First-principles data

Calculations on ZnO, layered hexagonal, buckling suppressed by constraint, cation-site dopants Li (25%) and Ga (25%) (cell and ions relaxed to zero stress, single Zn₂₄Li₁₂Ga₁₂O₄₈ SQS cell) with GGA-PBEsol (remark: not checked against measurements) yield a ΔE relative to wurtzite of 75.0 meV per formula unit.

With r²SCAN+rVV10, we obtain for sphalerite-structure AlN:(Sr,Ge) with 8.33 at.% Sr and 8.33 at.% Ge relative to all cations (cell and ions relaxed to zero stress, single Al₄₀Sr₄Ge₄N₄₈ SQS cell) (remark: not checked against measurements) a ΔE relative to wurtzite of 27.1 meV per formula unit.

With r²SCAN, we obtain for sphalerite-structure AlN:(Mg,V) with 25 at.% Mg and 12.5 at.% V relative to all cations (cell and ions relaxed to zero stress, single Al₃₀Mg₁₂V₆N₄₈ SQS cell) (remark: not checked against measurements) a ΔE relative to wurtzite of 62.8 meV per formula unit.

Calculations on zinc-blende-phase Zn₀.₆₇Mg₀.₃₃O alloyed with Se on 4.17% of the anion sublattice (cell and ions relaxed to zero stress, single Zn₃₂Mg₁₆O₄₆Se₂ SQS cell) with LDA (remark: not checked against measurements) yield a ΔE relative to wurtzite of 19.7 meV per formula unit.